Q: What does hybrid DFT (HSE06) give for Te on the O site (Te_O) in m-hafnium oxide (on the O site with 4 Hf neighbours at a mean 2.20 Å, net spin 1 μB at charge +3 and 0 μB at charge +2, in a metastable form at charge +2) (remark: it has rearranged away from the named sites; one charge is never the lowest (negative U); such energies were too low in their lab check)?
A: The vertical emission energy if radiative (electron capture at charge +3) is 2.01 eV and the vertical photoionization energy (electron release from charge +2) is 4.52 eV.

Q: What does DFT (r2SCAN) give for a Zr interstitial defect (Zr_i) in silicon (Si) (net spin 3 μB at charge +1 and 2 μB at charge 0) (remark: the spin is unsure; such energies were too low in their lab check)?
A: The vertical emission energy if radiative (electron capture at charge +1) is 0.17 eV, the vertical photoionization energy (electron release from charge 0) is 0.26 eV, the vertical emission energy if radiative (hole capture at charge 0) is 0.51 eV and the vertical photoionization energy (hole release from charge +1) is 0.61 eV.